DFT results

We ran PET-OMat-S (machine-learned potential) on OsPd8 (space group I4/mmm) and found that its heat of formation is 0.08 eV per atom. When GaPt4Sc5 (space group P4/mmm, No. 123) is calculated with MS-B86bl (remark: doubtful), the average DOS within approximately ±0.2 eV of the Fermi level is 0.511 states/eV per atom. We ran HISS on IrS2Tl (space group P63/mmc, No. 194) and found that its elastic stiffness c33 is 100.4 GPa, its elastic stiffness c44 is 21.50 GPa, its Voigt-Reuss-Hill Poisson ratio ν_VRH is 0.315, its polycrystalline longitudinal sound velocity is 3.730 km/s, its transverse acoustic velocity v_T in polycrystalline form is 1.937 km/s and its elastic Debye temperature θ_D is 236.9 K. When CIn2Sn (space group P63/mmc, No. 194) is calculated with BEEF-vdW, the average volume per atom is 21.0 A^3/atom. When As4Cd2PbSi (space group I-42m, No. 121) is calculated with DFT-LDA, the average DOS within approximately ±0.2 eV of the Fermi level is 0.230 states/eV per atom. When ordered Ag2In0.5Ga0.5BS4 (space group C2, No. 5) is calculated with DFT (PBEsol), the conduction-band effective mass is 0.18 mₑ. We ran DFT (PBEsol) on cadmium metagermanate (space group R-3c, No. 167) and found that its heat of formation is -1.46 eV per atom. When S2VZr (space group Pmma, No. 51) is calculated with DFT (PBEsol), the average volume per atom is 15.1 A^3/atom. When AuGe4 (space group Ccce, No. 68) is calculated with rSCAN, the average volume per atom is 19.1 A^3/atom. We ran HSE06 hybrid DFT on AgO2Sb (space group R-3m, No. 166) (remark: without LO-TO splitting) and found that its ω_max(Γ) is 665 1/cm. When GdPd2Si2 (space group I4/mmm, No. 139) (-4.5% uniaxial strain along [001]) is calculated with PBEsol+SOC, the calculated bandgap energy is 0.00 eV. When Ba3GeS4 (space group P4/mmm, No. 123) is calculated with WC, the conduction-band effective mass is 0.27 mₑ. We ran r2SCAN meta-GGA on La2NiO6Ti (space group R-3, No. 148) (remark: doubtful) and found that its conduction-band effective mass is 1.17 mₑ. We ran DFT (PBEsol) on CdCu2GeSe2Te2 (space group C2, No. 5) (-2.4% biaxial strain in the (010) plane) and found that its total energy per atom referenced to zero strain is 5.976 meV per atom and its average in-plane stress (tensile positive) is -1.571 GPa. When Al2CCr5N2 (space group R-3m, No. 166) is calculated with DFT (PBEsol) (remark: not the ground state), the average volume per atom is 10.3 A^3/atom. When AuPd4In (space group Cmmm) is calculated with PET-OMat-S (machine-learned potential), the K_0 is 144 GPa.